Calculated properties

optB86b-vdW on r2SCAN geometries gives the point defect Sc(Ti) in titanium diboride [P6/mmm, no. 191] (element-rich limits at μi = μi(pure element) or where a vacancy formation energy reaches zero, other compounds neglected) (remark: not checked against measurements; may not be converged with the cell's size) a defect formation energy of dissolved Sc, Ti-rich chemical potentials, bulk Sc reference of 0.53 eV and a defect formation energy of dissolved Sc, B-rich chemical potentials, bulk Sc reference of -2.76 eV.
r2SCAN meta-GGA gives interstitial O at the Σ3 (111)[1-10] symmetric tilt grain boundary in diamond-cubic Si (charge state q = 0, one solute per 1.16 nm² of boundary) (remark: not checked against measurements) an impurity segregation energy at the preferred site with respect to an interstitial position in bulk Si (negative = exothermic) of -0.03 eV.
ωB97M-V/SMD//B3LYP-D4 gives the aqueous cleavage of the Si-B bond of SiF3-BH3⁻ (a cluster model of boron-doped silicon) by water (3 further explicit waters, in pure water, associative path) (remark: this method missed its lab check) a free energy of the product complex with respect to the isolated reactants at 25 °C of -33.3 kJ/mol.
PBEsol ΔSCF on r2SCAN+rVV10 geometries gives a C atom (bonded to 3 H and C; one of 4 alike) of intact adsorbed SiH3(NiPr2) on HfO2(-111) (monoclinic, fluorinated, F coverage 18.3 nm⁻²) (adsorption density 0.76 nm⁻²) (remark: not checked against measurements; the surface is metastable, as it has a lower form; a bond of the surface opens) a C 1s XPS chemical shift referenced to the C atom bonded to C and 3 H in the free SiH3(NiPr2) molecule of -0.26 eV.